First-principles data

crystal, symmetry, method, electron effective mass m* [m_e]
La₂Zr₂O₅Te₂, I4/mmm, PBEsol, 0.73